Relaxed structures from a DFT study of Ti on Ir's site at the 1/2⟨110⟩ 60° dislocation in Ir (Fm-3m)

They can include metastable forms and reference structures, such as a clean host or a free molecule. Learned potentials proposed many of the starting structures, and made any amorphous part.

The defect in the dipole's cell (Ir629Ti), relaxed in PBEsol with the first 426 atoms held:
630
Lattice="41.2196 0 -0.6772 1.2199 26.5685 0.7014 0 0 8.1259" pbc="T T T"
Ir 24.336 1.26 -0.314
Ir 26.027 3.374 -0.24
Ir 32.51 5.323 -0.163
Ir 27.737 5.492 -0.171
Ir 22.82 5.698 -0.175
Ir 40.429 3.069 -0.131
Ir 37.247 5.254 -0.142
Ir 34.148 7.5 -0.118
Ir 38.822 7.468 -0.115
Ir 29.502 7.641 -0.119
Ir 24.94 7.872 -0.109
Ir 20.484 8.04 -0.073
Ir 35.735 9.694 -0.085
Ir 40.367 9.702 -0.11
Ir 31.114 9.81 -0.072
Ir 26.536 10.019 -0.053
Ir 16.011 7.983 0.024
Ir 21.998 10.23 -0.01
Ir 28.119 12.183 -0.007
Ir 23.564 12.403 0.025
Ir 17.475 10.246 0.074
Ir 19.005 12.484 0.07
Ir 25.146 14.57 0.064
Ir 15.953 14.682 0.139
Ir 20.551 14.695 0.09
Ir 22.118 16.889 0.12
Ir 12.946 10.178 0.213
Ir 14.444 12.432 0.158
Ir 11.351 14.57 0.23
Ir 23.715 19.074 0.159
Ir 11.497 7.925 0.259
Ir 9.859 12.287 0.304
Ir 23.893 25.694 0.313
Ir 8.376 9.992 0.387
Ir 5.27 12.09 0.448
Ir 6.76 14.384 0.36
Ir 2.274 7.549 0.544
Ir 6.922 7.704 0.468
Ir 3.773 9.811 0.503
Ir 2.463 0.949 0.604
Ir 3.997 3.19 0.607
Ir 0.762 5.301 0.563
Ir 5.506 5.436 0.586
Ir 0.671 11.952 0.553
Ir 7.292 1.122 0.678
Ir 8.803 3.365 0.669
Ir 10.305 5.602 0.677
Ir 12.145 1.304 0.775
Ir 17.028 1.386 0.948
Ir 13.699 3.519 0.879
Ir 21.9 1.357 1.022
Ir 18.641 3.585 1.041
Ir 23.597 3.489 1.104
Ir 15.245 5.711 1.092
Ir 34.88 5.274 1.2
Ir 39.614 5.263 1.228
Ir 30.131 5.398 1.186
Ir 25.317 5.599 1.183
Ir 20.22 5.746 1.175
Ir 36.484 7.469 1.239
Ir 41.159 7.496 1.235
Ir 31.819 7.558 1.235
Ir 27.206 7.746 1.238
Ir 18.258 8.008 1.315
Ir 22.705 7.995 1.259
Ir 33.421 9.737 1.276
Ir 38.051 9.682 1.26
Ir 28.818 9.905 1.289
Ir 24.265 10.141 1.319
Ir 19.733 10.259 1.379
Ir 25.842 12.299 1.363
Ir 21.284 12.469 1.398
Ir 22.851 14.649 1.43
Ir 5.482 23.209 1.39
Ir 6.988 25.452 1.382
Ir 13.752 7.978 1.495
Ir 15.216 10.219 1.49
Ir 16.726 12.467 1.462
Ir 13.652 14.636 1.533
Ir 18.251 14.704 1.465
Ir 24.428 16.827 1.468
Ir 15.171 16.891 1.512
Ir 19.802 16.921 1.481
Ir 12.038 19.034 1.535
Ir 16.707 19.131 1.51
Ir 21.382 19.122 1.511
Ir 8.789 21.141 1.481
Ir 13.537 21.285 1.504
Ir 18.272 21.353 1.531
Ir 10.291 23.387 1.456
Ir 15.081 23.522 1.514
Ir 11.82 25.629 1.454
Ir 12.154 12.372 1.579
Ir 9.054 14.484 1.645
Ir 10.546 16.768 1.584
Ir 7.398 18.868 1.626
Ir 23.007 21.306 1.554
Ir 24.653 23.467 1.613
Ir 19.867 23.557 1.579
Ir 16.652 25.742 1.564
Ir 21.483 25.749 1.647
Ir 9.222 7.81 1.74
Ir 10.664 10.097 1.656
Ir 7.565 12.187 1.735
Ir 5.95 16.577 1.71
Ir 6.079 9.893 1.807
Ir 4.466 14.286 1.794
Ir 1.602 3.119 1.934
Ir 3.131 5.362 1.928
Ir 4.603 7.618 1.871
Ir 1.461 9.747 1.895
Ir 2.972 12.011 1.86
Ir 4.875 1.031 1.997
Ir 6.399 3.274 1.99
Ir 7.892 5.521 1.958
Ir 9.719 1.218 2.072
Ir 11.224 3.461 2.081
Ir 14.583 1.353 2.225
Ir 19.468 1.397 2.347
Ir 16.165 3.555 2.34
Ir 12.782 5.647 2.277
Ir 24.336 1.26 2.395
Ir 21.138 3.581 2.435
Ir 26.027 3.374 2.469
Ir 32.51 5.323 2.546
Ir 27.737 5.492 2.538
Ir 17.706 5.741 2.507
Ir 22.82 5.698 2.534
Ir 40.429 3.069 2.577
Ir 37.247 5.254 2.567
Ir 34.148 7.5 2.59
Ir 38.822 7.468 2.594
Ir 29.502 7.641 2.589
Ir 24.94 7.872 2.6
Ir 20.484 8.04 2.636
Ir 35.735 9.694 2.624
Ir 40.367 9.702 2.598
Ir 31.114 9.81 2.636
Ir 16.011 7.983 2.732
Ir 26.536 10.019 2.656
Ir 21.998 10.23 2.698
Ir 28.119 12.183 2.702
Ir 23.564 12.403 2.733
Ir 4.559 25.355 2.693
Ir 17.475 10.246 2.783
Ir 19.005 12.484 2.778
Ir 25.146 14.57 2.772
Ir 15.953 14.682 2.848
Ir 20.551 14.695 2.799
Ir 17.486 16.921 2.847
Ir 22.118 16.889 2.828
Ir 6.395 21.055 2.807
Ir 11.166 21.22 2.848
Ir 7.888 23.301 2.78
Ir 12.688 23.464 2.837
Ir 9.407 25.544 2.772
Ir 12.946 10.178 2.922
Ir 14.444 12.432 2.867
Ir 11.351 14.57 2.938
Ir 12.857 16.839 2.896
Ir 9.711 18.96 2.923
Ir 14.371 19.093 2.871
Ir 19.045 19.142 2.863
Ir 23.715 19.074 2.867
Ir 15.905 21.333 2.87
Ir 20.639 21.343 2.898
Ir 17.475 23.554 2.904
Ir 14.233 25.7 2.857
Ir 11.497 7.925 2.968
Ir 9.859 12.287 3.013
Ir 8.244 16.68 2.993
Ir 22.258 23.529 2.953
Ir 23.893 25.694 3.022
Ir 19.07 25.762 2.969
Ir 8.376 9.992 3.096
Ir 6.76 14.384 3.069
Ir 5.106 18.754 3.079
Ir 6.922 7.704 3.177
Ir 3.773 9.811 3.212
Ir 5.27 12.09 3.156
Ir 2.463 0.949 3.312
Ir 3.997 3.19 3.316
Ir 0.762 5.301 3.272
Ir 5.506 5.436 3.295
Ir 2.274 7.549 3.253
Ir 0.671 11.952 3.262
Ir 7.292 1.122 3.386
Ir 8.803 3.365 3.377
Ir 10.305 5.602 3.386
Ir 12.145 1.304 3.484
Ir 13.699 3.519 3.587
Ir 17.028 1.386 3.657
Ir 21.9 1.357 3.731
Ir 18.641 3.585 3.749
Ir 23.597 3.489 3.813
Ir 15.245 5.711 3.801
Ir 34.88 5.274 3.908
Ir 39.614 5.263 3.937
Ir 30.131 5.398 3.894
Ir 25.317 5.599 3.892
Ir 20.22 5.746 3.883
Ir 36.484 7.469 3.947
Ir 41.159 7.496 3.944
Ir 31.819 7.558 3.943
Ir 27.206 7.746 3.947
Ir 18.258 8.008 4.023
Ir 22.705 7.995 3.968
Ir 33.421 9.737 3.985
Ir 38.051 9.682 3.968
Ir 28.818 9.905 3.998
Ir 24.265 10.141 4.028
Ir 19.733 10.259 4.088
Ir 25.842 12.299 4.071
Ir 21.284 12.469 4.106
Ir 22.851 14.649 4.139
Ir 5.482 23.209 4.098
Ir 6.988 25.452 4.091
Ir 13.752 7.978 4.203
Ir 15.216 10.219 4.199
Ir 16.726 12.467 4.17
Ir 13.652 14.636 4.241
Ir 18.251 14.704 4.174
Ir 24.428 16.827 4.177
Ir 15.171 16.891 4.221
Ir 19.802 16.921 4.19
Ir 12.038 19.034 4.244
Ir 16.707 19.132 4.218
Ir 21.382 19.122 4.219
Ir 8.789 21.141 4.19
Ir 13.537 21.285 4.213
Ir 18.272 21.353 4.239
Ir 10.291 23.387 4.164
Ir 15.081 23.522 4.222
Ir 11.82 25.629 4.163
Ir 12.154 12.372 4.288
Ir 10.546 16.768 4.292
Ir 7.398 18.868 4.335
Ir 23.007 21.306 4.263
Ir 24.653 23.467 4.322
Ir 19.867 23.557 4.287
Ir 16.652 25.742 4.273
Ir 9.222 7.81 4.449
Ir 10.664 10.097 4.365
Ir 7.565 12.187 4.444
Ir 9.054 14.484 4.353
Ir 5.95 16.577 4.419
Ir 21.483 25.749 4.355
Ir 6.079 9.893 4.516
Ir 4.466 14.286 4.503
Ir 1.602 3.119 4.642
Ir 3.131 5.362 4.637
Ir 4.603 7.618 4.579
Ir 1.461 9.747 4.604
Ir 2.972 12.011 4.569
Ir 4.875 1.031 4.705
Ir 6.399 3.274 4.699
Ir 7.892 5.521 4.667
Ir 9.719 1.218 4.78
Ir 11.224 3.461 4.79
Ir 14.583 1.353 4.933
Ir 16.165 3.555 5.048
Ir 12.782 5.647 4.985
Ir 24.336 1.26 5.103
Ir 19.468 1.397 5.056
Ir 21.138 3.581 5.144
Ir 26.027 3.374 5.178
Ir 27.737 5.492 5.246
Ir 17.706 5.741 5.216
Ir 22.82 5.698 5.243
Ir 40.429 3.069 5.286
Ir 32.51 5.323 5.254
Ir 37.247 5.254 5.275
Ir 34.148 7.5 5.299
Ir 38.822 7.468 5.302
Ir 29.502 7.641 5.298
Ir 24.94 7.872 5.308
Ir 20.484 8.04 5.344
Ir 35.735 9.694 5.333
Ir 40.367 9.702 5.307
Ir 31.114 9.81 5.345
Ir 16.011 7.983 5.441
Ir 26.536 10.019 5.365
Ir 21.998 10.23 5.407
Ir 28.119 12.183 5.411
Ir 23.564 12.403 5.442
Ir 4.559 25.355 5.402
Ir 17.475 10.246 5.492
Ir 19.005 12.484 5.487
Ir 25.146 14.57 5.481
Ir 20.551 14.695 5.508
Ir 22.118 16.889 5.537
Ir 6.395 21.055 5.516
Ir 7.888 23.301 5.489
Ir 12.688 23.464 5.546
Ir 9.407 25.544 5.481
Ir 12.946 10.178 5.63
Ir 14.444 12.432 5.576
Ir 11.351 14.57 5.647
Ir 15.953 14.682 5.556
Ir 12.857 16.839 5.605
Ir 17.486 16.921 5.556
Ir 9.711 18.96 5.631
Ir 14.371 19.093 5.58
Ir 19.045 19.142 5.572
Ir 23.715 19.074 5.576
Ir 11.166 21.22 5.557
Ir 15.905 21.333 5.579
Ir 20.639 21.343 5.607
Ir 17.475 23.554 5.613
Ir 14.233 25.7 5.565
Ir 11.497 7.925 5.676
Ir 9.859 12.287 5.722
Ir 8.244 16.68 5.702
Ir 22.258 23.529 5.662
Ir 23.893 25.694 5.73
Ir 19.07 25.762 5.678
Ir 8.376 9.992 5.804
Ir 6.76 14.384 5.778
Ir 5.106 18.754 5.788
Ir 6.922 7.704 5.885
Ir 3.773 9.811 5.921
Ir 5.27 12.09 5.865
Ir 2.463 0.949 6.021
Ir 3.997 3.19 6.024
Ir 0.762 5.301 5.981
Ir 5.506 5.436 6.003
Ir 2.274 7.549 5.961
Ir 0.671 11.952 5.971
Ir 7.292 1.122 6.095
Ir 8.803 3.365 6.086
Ir 10.305 5.602 6.094
Ir 12.145 1.304 6.192
Ir 13.699 3.519 6.296
Ir 17.028 1.386 6.366
Ir 21.9 1.357 6.439
Ir 23.597 3.489 6.521
Ir 18.641 3.585 6.458
Ir 15.245 5.711 6.509
Ir 34.88 5.274 6.617
Ir 39.614 5.263 6.645
Ir 30.131 5.398 6.603
Ir 25.317 5.599 6.6
Ir 20.22 5.746 6.592
Ir 36.484 7.469 6.656
Ir 41.159 7.496 6.652
Ir 31.819 7.558 6.652
Ir 27.206 7.746 6.655
Ir 18.258 8.008 6.732
Ir 22.705 7.995 6.677
Ir 33.421 9.737 6.694
Ir 38.051 9.682 6.677
Ir 28.818 9.905 6.707
Ir 24.265 10.141 6.737
Ir 19.733 10.259 6.796
Ir 25.842 12.299 6.78
Ir 21.284 12.469 6.815
Ir 22.851 14.649 6.848
Ir 5.482 23.209 6.807
Ir 6.988 25.452 6.799
Ir 13.752 7.978 6.912
Ir 15.216 10.219 6.908
Ir 16.726 12.467 6.879
Ir 18.251 14.704 6.882
Ir 24.428 16.827 6.886
Ir 15.171 16.891 6.929
Ir 19.802 16.921 6.899
Ir 16.707 19.132 6.927
Ir 21.382 19.122 6.928
Ir 8.789 21.141 6.899
Ir 13.537 21.285 6.922
Ir 18.272 21.353 6.948
Ir 10.291 23.387 6.873
Ir 15.081 23.522 6.931
Ir 11.82 25.629 6.871
Ir 12.154 12.372 6.997
Ir 13.652 14.636 6.95
Ir 10.546 16.768 7.001
Ir 7.398 18.868 7.043
Ir 12.038 19.034 6.952
Ir 23.007 21.306 6.971
Ir 24.653 23.467 7.03
Ir 19.867 23.557 6.996
Ir 16.652 25.742 6.982
Ir 10.664 10.097 7.074
Ir 9.054 14.484 7.062
Ir 5.95 16.577 7.128
Ir 21.483 25.749 7.064
Ir 9.222 7.81 7.158
Ir 6.079 9.893 7.224
Ir 7.565 12.187 7.153
Ir 4.466 14.286 7.211
Ir 3.131 5.362 7.346
Ir 4.603 7.618 7.288
Ir 1.461 9.747 7.313
Ir 2.972 12.011 7.277
Ir 4.875 1.031 7.414
Ir 1.602 3.119 7.351
Ir 6.399 3.274 7.407
Ir 7.892 5.521 7.376
Ir 9.719 1.218 7.489
Ir 11.224 3.461 7.498
Ir 14.583 1.353 7.642
Ir 12.782 5.647 7.694
Ir 19.468 1.397 7.765
Ir 16.165 3.555 7.757
Ir 21.138 3.581 7.852
Ir 17.706 5.741 7.925
Ir 4.559 25.355 8.11
Ir 6.395 21.055 8.225
Ir 7.888 23.301 8.198
Ir 9.407 25.544 8.19
Ir 12.857 16.839 8.313
Ir 17.486 16.921 8.265
Ir 9.711 18.96 8.34
Ir 14.371 19.093 8.289
Ir 19.045 19.142 8.28
Ir 11.166 21.22 8.266
Ir 15.905 21.333 8.287
Ir 20.639 21.343 8.316
Ir 12.688 23.464 8.254
Ir 17.475 23.554 8.321
Ir 14.233 25.7 8.274
Ir 8.244 16.68 8.411
Ir 22.258 23.529 8.371
Ir 19.07 25.762 8.387
Ir 5.106 18.754 8.497
Ir 34.022 0.868 -0.26
Ir 29.193 1.038 -0.291
Ir 38.847 0.853 -0.188
Ir 35.644 3.057 -0.192
Ir 30.856 3.169 -0.223
Ir 37.292 11.901 -0.064
Ir 38.823 14.135 -0.054
Ir 40.335 16.381 -0.076
Ir 41.8 18.628 -0.057
Ir 32.692 11.983 -0.033
Ir 34.264 14.157 0.002
Ir 29.708 14.35 0.036
Ir 35.821 16.36 0.027
Ir 31.286 16.509 0.08
Ir 26.728 16.741 0.108
Ir 37.286 18.639 0.101
Ir 32.876 18.664 0.142
Ir 28.343 18.903 0.157
Ti 35.227 20.816 0.211
Ir 30.188 21.051 0.212
Ir 25.381 21.24 0.206
Ir 40.239 20.883 0.274
Ir 36.812 22.992 0.333
Ir 31.92 23.151 0.284
Ir 27.056 23.379 0.269
Ir 28.733 25.497 0.338
Ir 3.663 16.477 0.444
Ir 38.497 25.234 0.436
Ir 33.604 25.272 0.369
Ir 2.171 14.21 0.515
Ir 41.78 23.071 0.473
Ir 36.43 0.845 1.123
Ir 31.611 0.941 1.075
Ir 26.766 1.15 1.052
Ir 33.253 3.097 1.144
Ir 28.449 3.264 1.123
Ir 38.035 3.049 1.188
Ir 34.992 11.923 1.308
Ir 39.59 11.915 1.265
Ir 30.399 12.071 1.334
Ir 36.546 14.122 1.33
Ir 41.102 14.162 1.254
Ir 38.075 16.366 1.335
Ir 3.973 20.986 1.34
Ir 2.131 25.279 1.273
Ir 31.983 14.235 1.374
Ir 27.43 14.466 1.406
Ir 33.553 16.395 1.41
Ir 39.539 18.624 1.399
Ir 29.014 16.633 1.451
Ir 35.073 18.555 1.49
Ir 30.622 18.789 1.506
Ir 26.037 19 1.513
Ir 32.635 20.938 1.573
Ir 37.787 20.868 1.595
Ir 27.768 21.153 1.562
Ir 29.476 23.273 1.629
Ir 34.351 23.025 1.654
Ir 39.32 23.038 1.745
Ir 36.028 25.213 1.744
Ir 31.167 25.381 1.705
Ir 26.309 25.605 1.682
Ir 2.838 18.653 1.85
Ir 0.052 0.889 1.907
Ir 1.384 16.41 1.883
Ir 40.914 25.242 1.853
Ir 34.023 0.873 2.448
Ir 29.189 1.041 2.416
Ir 1.494 20.938 2.434
Ir 38.849 0.855 2.522
Ir 35.644 3.058 2.517
Ir 30.858 3.165 2.488
Ir 37.292 11.902 2.645
Ir 40.337 16.382 2.632
Ir 41.803 18.624 2.647
Ir 32.691 11.98 2.676
Ir 38.823 14.136 2.654
Ir 34.263 14.151 2.71
Ir 29.708 14.351 2.744
Ir 35.826 16.324 2.739
Ir 3.051 23.119 2.666
Ir 31.287 16.51 2.789
Ir 26.727 16.74 2.816
Ir 32.86 18.647 2.848
Ir 37.295 18.594 2.801
Ir 28.34 18.901 2.864
Ir 35.264 20.852 2.872
Ir 30.146 21.049 2.928
Ir 25.381 21.24 2.916
Ir 40.281 20.886 2.994
Ir 36.829 23.008 3.038
Ir 31.907 23.15 2.996
Ir 27.056 23.381 2.977
Ir 28.733 25.498 3.046
Ir 38.466 25.211 3.138
Ir 33.59 25.289 3.089
Ir 2.171 14.211 3.224
Ir 3.663 16.477 3.153
Ir 41.797 23.08 3.183
Ir 36.431 0.844 3.831
Ir 31.613 0.933 3.786
Ir 26.766 1.15 3.761
Ir 28.447 3.264 3.831
Ir 38.034 3.048 3.897
Ir 33.252 3.097 3.853
Ir 34.991 11.922 4.017
Ir 39.59 11.917 3.974
Ir 30.4 12.072 4.043
Ir 36.546 14.124 4.042
Ir 41.103 14.162 3.962
Ir 38.083 16.363 4.045
Ir 3.969 20.985 4.049
Ir 2.136 25.283 3.981
Ir 31.984 14.236 4.083
Ir 27.43 14.466 4.114
Ir 33.556 16.399 4.12
Ir 39.545 18.625 4.107
Ir 29.013 16.632 4.16
Ir 35.079 18.575 4.188
Ir 30.617 18.789 4.216
Ir 26.035 18.999 4.222
Ir 32.63 20.931 4.278
Ir 37.791 20.862 4.293
Ir 27.764 21.153 4.273
Ir 29.469 23.277 4.339
Ir 34.346 23.029 4.368
Ir 31.158 25.384 4.413
Ir 26.309 25.605 4.391
Ir 39.326 23.041 4.455
Ir 36.027 25.212 4.453
Ir 0.051 0.889 4.615
Ir 1.384 16.41 4.593
Ir 2.839 18.652 4.559
Ir 40.915 25.243 4.559
Ir 29.189 1.04 5.128
Ir 1.488 20.937 5.143
Ir 34.023 0.872 5.159
Ir 38.85 0.856 5.229
Ir 35.644 3.057 5.226
Ir 30.856 3.166 5.193
Ir 40.338 16.38 5.342
Ir 37.292 11.903 5.352
Ir 32.692 11.981 5.384
Ir 38.823 14.135 5.363
Ir 34.263 14.152 5.421
Ir 35.826 16.333 5.433
Ir 41.804 18.621 5.358
Ir 3.049 23.12 5.374
Ir 29.709 14.351 5.454
Ir 31.286 16.51 5.499
Ir 26.727 16.74 5.525
Ir 37.296 18.596 5.515
Ir 32.859 18.647 5.56
Ir 28.339 18.902 5.576
Ir 30.146 21.047 5.62
Ir 25.382 21.24 5.623
Ir 35.263 20.866 5.683
Ir 40.279 20.884 5.688
Ir 31.904 23.15 5.699
Ir 27.055 23.38 5.687
Ir 36.832 23.016 5.761
Ir 38.467 25.215 5.85
Ir 33.587 25.289 5.779
Ir 28.734 25.497 5.756
Ir 2.171 14.211 5.933
Ir 3.663 16.476 5.862
Ir 41.792 23.08 5.893
Ir 36.43 0.845 6.538
Ir 31.611 0.94 6.496
Ir 26.766 1.15 6.47
Ir 28.449 3.264 6.54
Ir 38.035 3.049 6.606
Ir 33.253 3.096 6.562
Ir 34.991 11.923 6.726
Ir 39.59 11.914 6.683
Ir 41.102 14.162 6.671
Ir 2.136 25.282 6.69
Ir 30.4 12.071 6.751
Ir 36.546 14.122 6.751
Ir 31.982 14.235 6.792
Ir 27.43 14.467 6.823
Ir 33.553 16.394 6.83
Ir 38.077 16.365 6.755
Ir 39.539 18.631 6.818
Ir 3.97 20.986 6.756
Ir 29.014 16.633 6.868
Ir 35.075 18.545 6.87
Ir 30.623 18.791 6.925
Ir 26.036 19 6.931
Ir 32.631 20.94 6.982
Ir 37.784 20.873 6.994
Ir 27.766 21.152 6.984
Ir 29.474 23.273 7.049
Ir 34.366 23.021 7.092
Ir 31.166 25.381 7.122
Ir 26.31 25.604 7.1
Ir 39.319 23.044 7.164
Ir 36.03 25.213 7.164
Ir 0.053 0.89 7.323
Ir 1.383 16.41 7.303
Ir 2.837 18.653 7.268
Ir 40.917 25.243 7.267
Ir 1.487 20.938 7.85
Ir 3.046 23.118 8.083
